First-principles data

Au2Sn (space group I4/mmm)
functional: PET-OMAD-S (machine-learned potential)
formation energy per atom: -0.1 eV/atom